crystal & symmetry & system & experimental value & functional & remark & surface energy [J/m2] \\
\hline
wurtzite AlN & P63mc & (10-10) surface, 8.1 Å film & - & PBE+D3(BJ) & doubtful: it includes the strain energy of another functional's geometry & 2.58 \\
Hg$_{2}$K(110) & Imma & 9.0-Å-thick slab & - & MACE-MPA-0 (machine-learned potential) & - & 0.22 \\
Ga$_{2}$InPAs$_{2}$(100) & Imm2 & 8.1-Å-thick slab & - & PET-OMAD-S (machine-learned potential) & - & 0.65 \\
MgZnF4 & Cmmm & (100) surface, 10.1 Å film & - & SevenNet-l3i5 (machine-learned potential) & - & 0.48 \\
AuPd(11$\bar{2}$0) & R$\bar{3}$m & 4.2-Å-thick slab & - & PBEsol & - & 1.67 \\
Ba3ZnP2S & P4/mmm & (110) surface, 16.5 Å film & - & PBE & - & 0.32 \\
L12 Ni3Fe & Pm-3m & (111) surface, 4.0 Å film & - & WC & doubtful: it includes the strain energy of another functional's geometry & 2.33 \\
MoW$_{2}$Ge$_{2}$Si$_{4}$(010) & Imm2 & 14.7-Å-thick slab & - & r²SCAN & doubtful: it includes the strain energy of another functional's geometry & 2.39 \\
ordered Si$_{1.5}$Ge$_{0.5}$C(100) & C2 & 15.2-Å-thick slab & - & PBE & - & 0.88 \\
Tl$_{2}$Ba(10$\bar{1}$0) & P6$_{3}$/mmc & 18.2-Å-thick slab & - & PBEsol & - & 0.84 \\
ordered Mg$_{0.2}$Zn$_{0.8}$Se$_{0.2}$Te$_{0.8}$(100) & Imm2 & 4.4-Å-thick slab & - & PET-OMat-S (machine-learned potential) & - & 0.20 \\
NbAs(110) & I4$_{1}$md & 7.3-Å-thick slab & - & MACE-MPA-0 (machine-learned potential) & - & 1.70 \\
ordered Cd$_{0.5}$Zn$_{0.5}$Se$_{0.5}$Te$_{0.5}$(11$\bar{2}$0) & R3m & 12.7-Å-thick slab & - & LDA & - & 0.25 \\
CrPbO$_{4}$(010) & Cmmm & 13.4-Å-thick slab & - & MACE-MPA-0 (machine-learned potential) & - & 0.49 \\
CuPt-type GaAs$_{0.5}$Sb$_{0.5}$(11$\bar{2}$0) & - & 4.2-Å-thick slab & - & PBE & - & 0.38 \\
WC-type NbN & P-6m2 & (11-20) surface, 8.8 Å film & - & PBEsol & doubtful: it includes the strain energy of another functional's geometry & 3.37 \\
In$_{3}$P$_{2}$Sb(100) & I$\bar{4}$m2 & 10.8-Å-thick slab & - & PBE & doubtful: it includes the strain energy of another functional's geometry & 0.49 \\
ScYN$_{2}$(110) & P4/mmm & 11.8-Å-thick slab & - & LDA & doubtful: it includes the strain energy of another functional's geometry & 1.21 \\
Nb & Im-3m & (111) surface, 6.6 Å film & Nb (Im-3m): mean surface energy 2.21 J/m² (at melting point, in vacuum, zero creep) & PBE & doubtful: it includes the strain energy of another functional's geometry & 2.45 \\
chalcopyrite CdGeAs2 & I-42d & (110) surface, 16.8 Å film & - & PBEsol & - & 0.58 \\
AlNaSi(100) & P4/nmm & 16.4-Å-thick slab & - & PBE+D3(BJ) & doubtful: it includes the strain energy of another functional's geometry & 0.86 \\
Mg2ZnO3 & P-3m1 & (10-10) surface, 7.8 Å film & - & PBEsol & - & 2.67 \\
Ti$_{2}$Hf(100) & C2/m & 9.7-Å-thick slab & - & BLYP & doubtful: it includes the strain energy of another functional's geometry & 1.34 \\
ordered In$_{0.5}$Ga$_{0.5}$As$_{0.5}$Sb$_{0.5}$(11$\bar{2}$0) & R3m & 8.8-Å-thick slab & - & PBEsol+D3(BJ) & doubtful: it includes the strain energy of another functional's geometry & 0.75 \\